Task: estimate the HSE06-D3(BJ)//r2SCAN+rVV10 result for the reaction Ge-O-H* + SiMe3(NMe2) → Ge-O-SiMe3* + HNMe2 (next cycle's ligand exchange; following O-H* + GeCl4 → O-GeCl3* + HCl and then O-GeCl3* + H2O → O-GeCl2(OH)* + HCl and then O-GeCl2(OH)* + H2O → O-GeCl(OH)2* + HCl and then O-GeCl(OH)2* + H2O → O-Ge(OH)3* + HCl; the grafted Ge is bonded to one O of the surface) on OH-terminated α-cristobalite SiO₂(101) with 4.9 OH nm⁻² as single silanols (in-plane supercell area of 1.63 nm²).
Answer: calculated energy gap of the unreacted thin slab including surface states 7.57 eV, vacuum-aligned highest occupied eigenvalue of the initial slab -9.00 eV, energy of the slab's lowest unoccupied state relative to the vacuum level before reaction -1.44 eV, calculated transition-state bandgap of the thin slab with surface states included 5.78 eV, calculated electronic gap of the thin slab model with its surface states following the reaction and release of any volatile product 6.47 eV and vacuum-aligned highest occupied eigenvalue of the slab in the final state without any gas-phase product -8.02 eV

Task: estimate the HSE06-D3(BJ)//r2SCAN+rVV10 result for the reaction O-H* + BEt3 → O-BEt2* + C2H6 (first ligand exchange) on hydroxylated α-Al₂O₃(0001), with 15.3 bridging OH per nm² (in-plane supercell area of 1.37 nm²).
Answer: calculated energy gap of the unreacted thin slab including surface states 5.65 eV, vacuum-aligned highest occupied eigenvalue of the initial slab -6.32 eV and energy of the slab's lowest unoccupied state relative to the vacuum level before reaction -0.67 eV

Q: What does r2SCAN+rVV10 give for the reaction Si-H* + Ti(C5Me5)(OMe)3 → Si-Ti(C5Me5)(OMe)2* + MeOH (ligand exchange on a hydrogen-ended surface) on Si(100)-(2×1), with one H on each dimer atom (1.18 nm² cell) (remark: its k-points omit Γ, so the gap may be too wide; the saddle may be that of another motion)?
A: The calculated transition-state bandgap of the thin slab with surface states included is 1.55 eV.

Q: What does HSE06-D3(BJ)//r2SCAN+rVV10 give for the etch step (*O)2Si(OH)2 + H2O(g) → (*O)Si(OH)3 + *OH (H2O breaking the Si-O back bond, with a neighbouring group of the surface as the proton's relay; once the site has reacted with 1 H2O) on a-Si₂N₂O slab carrying 1.7 NH₂, 3.4 OH and 3.4 NH per nm² of surface (four-coordinate Si site, Si-O = 1.60/1.63/1.63/1.63 Å in the initial state, 1.63 Å bond dissociates, 1.18 nm² periodic cell) (remark: its edge-sharing tetrahedra may be unusually reactive; one patch of a glass that a learned potential made; one site of one small amorphous model; the surface is metastable, as it has a lower form)?
A: The calculated bandgap of the thin slab with surface states in the adsorbed-product configuration is 5.23 eV.

Task: estimate the HSE06-D3(BJ)//r2SCAN+rVV10 result for the etch step (*Ge)2(*GeH)GeBr + H2O(g) → (*Ge)2GeBr(OH) + *GeH2 (H2O breaking the Ge-Ge dimer bond) on H-terminated Ge(100)-(2×1) (one H per dimer atom) (simulation cell of 1.28 nm²) (remark: its k-points omit Γ, so the gap may be too wide).
Answer: calculated E_gap (thin slab, incl. surface states, before reaction) 1.75 eV, pre-reaction highest occupied energy level of the slab with respect to vacuum -5.41 eV, slab LUMO energy vs. vacuum before the reaction step -3.66 eV, calculated transition-state bandgap of the thin slab with surface states 1.67 eV and calculated bandgap of the thin slab with surface states in the adsorbed-product configuration 1.85 eV

Q: What does HSE06-D3(BJ)//r2SCAN+rVV10 give for the etch step *AsH2 + *AsH → *As + AsH3(g) (AsH3 forming from AsH2 and a neighbouring AsH; once the site has reacted with 3 HF) on clean GaAs(110) (simulation cell of 1.35 nm²) (remark: its k-points omit Γ, so the gap may be too wide; the reference surface relaxed to a lower form; the saddle covers only a later part of the step)?
A: The calculated transition-state bandgap of the thin slab with surface states is 2.10 eV.

Q: What does HSE06-D3(BJ)//r2SCAN+rVV10 give for the etch step (*C)3Si• + NF3(g) → (*C)3SiF + NF2(g) (the dangling bond taking F from NF3) on 4H-SiC(0001) surface with each topmost Si atom terminated by one H atom (simulation cell of 0.98 nm²) (remark: on the hexagonally stacked one of this polytype's two terraces)?
A: The calculated E_gap (thin slab, incl. surface states, before reaction) is 2.21 eV, the pre-reaction highest occupied energy level of the slab with respect to vacuum is -5.63 eV, the slab LUMO energy vs. vacuum before the reaction step is -3.42 eV, the calculated transition-state bandgap of the thin slab with surface states is 1.93 eV, the calculated gap between the highest occupied and lowest unoccupied levels of the thin slab, surface states included, after the step and loss of any gaseous product is 3.42 eV and the vacuum-aligned highest occupied level of the product slab, free of gaseous products is -6.71 eV.

Q: What does HSE06-D3(BJ)//r2SCAN+rVV10 give for the etch step *PH2 + *PH → *P + PH3(g) (PH3 forming from PH2 and a neighbouring PH; once the site has reacted with 3 HF) on bare GaP(110) (1.25 nm² cell) (remark: its k-points omit Γ, so the gap may be too wide; the initial surface may have a lower form)?
A: The calculated E_gap (thin slab, incl. surface states, before reaction) is 2.35 eV, the pre-reaction highest occupied energy level of the slab with respect to vacuum is -6.26 eV and the slab LUMO energy vs. vacuum before the reaction step is -3.92 eV.

Q: What does HSE06-D3(BJ)//r2SCAN+rVV10 give for the etch step (*N)SiF3 + H(g) → *N• + SiHF3(g) (H• breaking the last Si-N back bond, from the Si side; once the site has reacted with 2 HF) on β-Si₃N₄(0001) surface with 6.0 NH₂ groups and 6.0 NH groups per nm² (simulation cell of 1.50 nm²) (remark: the saddle covers only a later part of the step)?
A: The calculated transition-state bandgap of the thin slab with surface states is 1.44 eV.

Q: What does HSE06-D3(BJ)//r2SCAN+rVV10 give for the reaction O-H* + SiCl4 → O-SiCl3* + HCl (first ligand exchange) on hydroxylated bixbyite In₂O₃ (111) bearing 3.4 bridging OH/nm² (in-plane supercell area of 1.78 nm²) (remark: the saddle covers only a later part of the step)?
A: The calculated transition-state bandgap of the thin slab with surface states included is 2.72 eV.

Task: estimate the r2SCAN+rVV10 result for a neutral P atom on N's site in clean AlN(0001)-2×2 with Al adatoms (1.00 nm² cell) (remark: includes a rearrangement of the surface; its k-points omit Γ, so the gap may be too wide).
Answer: calculated gap of the thin slab with its surface states (with P in the fourth atomic layer) 1.38 eV and calculated electronic gap of the slab model including surface states, with P in the sixth atomic layer 1.48 eV

Task: estimate the HSE06-D3(BJ)//r2SCAN+rVV10 result for the etch step HCl(g) → Cl (on 1 Zr) + H (on 1 O) (HCl splitting its H-Cl bond, starting over Zr and O) on hydroxylated monoclinic ZrO₂(-111) at 2.3 terminal OH nm⁻², 2.3 bridging OH nm⁻² and 2.3 H₂O nm⁻² (simulation cell of 1.33 nm²).
Answer: calculated E_gap (thin slab, incl. surface states, before reaction) 5.58 eV, pre-reaction highest occupied energy level of the slab with respect to vacuum -7.37 eV, slab LUMO energy vs. vacuum before the reaction step -1.79 eV and calculated bandgap of the thin slab with surface states in the adsorbed-product configuration 5.51 eV

Q: What does HSE06-D3(BJ)//r2SCAN+rVV10 give for the reaction SnCl3* + H* → SnCl2* + HCl(g) (elimination from an adsorbed fragment; the group's Cl leaves with the other site's H, and its Sn atom bonds to that site) at two bonded surface atoms (Ge-SnCl3 and Ge-H) on otherwise H-passivated Si(110) surface (in-plane supercell area of 1.25 nm²) (remark: its k-points omit Γ, so the gap may be too wide)?
A: The calculated energy gap of the unreacted thin slab including surface states is 2.44 eV, the vacuum-aligned highest occupied eigenvalue of the initial slab is -6.52 eV, the energy of the slab's lowest unoccupied state relative to the vacuum level before reaction is -4.07 eV, the calculated electronic gap of the thin slab model with its surface states following the reaction and release of any volatile product is 1.92 eV, the vacuum-aligned highest occupied eigenvalue of the slab in the final state without any gas-phase product is -6.20 eV and the post-reaction slab LUMO (vs. vacuum, any volatile product removed) is -4.28 eV.